Simulation summary

Formula, Case, Theory, Remark, Result
GeH4 adsorbed on α-cristobalite SiO2(101) with 4.9 single silanols per nm², "coverage 0.61 per nm², intact", r²SCAN+rVV10, -, "minimum non-bonding H···H separation, adsorbate to surface 2.00 Å; largest Δd(Ge-H) on adsorption 0.010 Å"
"NMe3 adsorbed on Si0.5Ge0.5(100)-(2×1), with one H on each dimer atom", "undissociated, 0.82 molecules/nm²", r²SCAN+rVV10, one random arrangement of the alloy, "minimum non-bonding H···H separation, adsorbate to surface 2.26 Å; largest Δd(C-H) on adsorption 0.014 Å"
"ZrCp(NMe2)3 adsorbed on AlN(0001), with NH2 on three in four of the top Al atoms and NH3 on the rest", "undissociated, 1.00 molecules/nm²", r²SCAN+rVV10, the slab has an unscreened polarization field, "minimum non-bonding H···H separation, adsorbate to surface 2.09 Å; largest Δd(Zr-C) on adsorption -0.054 Å; largest Δd(Zr-N) on adsorption 0.033 Å"
H₂ on the 2×1 reconstructed Si(100) surface terminated by one H per dimer atom, "undissociated, 0.85 molecules/nm²", r²SCAN+rVV10, -, "minimum non-bonding H···H separation, adsorbate to surface 2.54 Å; largest change in d(H–H) from the free to the adsorbed molecule 0.002 Å"
SiH4 adsorbed on β-Si3N4(0001) with 6.0 F and 6.0 NH per nm², "coverage 0.67 per nm², intact", r²SCAN+rVV10, -, "minimum non-bonding H···H separation, adsorbate to surface 2.16 Å; largest Δd(Si-H) on adsorption 0.003 Å"
"SiH3(NMe2) adsorbed on 4H-SiC(0001), with one H on each top Si atom", "coverage 1.02 per nm², intact", r²SCAN+rVV10, -, "minimum non-bonding H···H separation, adsorbate to surface 2.37 Å"
"SiMe3(NHSiMe3) adsorbed on diamond(100)-(2×1), with one H on each dimer atom", "undissociated, 0.99 molecules/nm²", r²SCAN+rVV10, -, "minimum non-bonding H···H separation, adsorbate to surface 2.13 Å"
adsorbed HCl on Ge(111):H with every surface Ge site bearing one H, "undissociated, 0.80 molecules/nm²", r²SCAN+rVV10, -, "minimum non-bonding H···H separation, adsorbate to surface 1.80 Å; largest Δd(Cl-H) on adsorption 0.012 Å"
"Ta(NMe2)5 adsorbed on TiN(111), with a full layer of NH in the places of the next N", "undissociated, 0.68 molecules/nm²", r²SCAN+rVV10, an idealized termination, "minimum non-bonding H···H separation, adsorbate to surface 2.03 Å; largest Δd(Ta-N) on adsorption 0.021 Å"
"TiCp2Me2 adsorbed on hydroxylated α-Al2O3(0001), with 15.3 bridging OH per nm²", "undissociated, 0.73 molecules/nm²", r²SCAN+rVV10, -, "minimum non-bonding H···H separation, adsorbate to surface 1.88 Å"
"H2 adsorbed on hydroxylated anatase TiO2(001), with 4.7 terminal OH per nm²", "coverage 0.78 per nm², intact", r²SCAN+rVV10, the real surface's reconstruction is left out, "minimum non-bonding H···H separation, adsorbate to surface 2.11 Å; largest change in d(H–H) from the free to the adsorbed molecule 0.004 Å"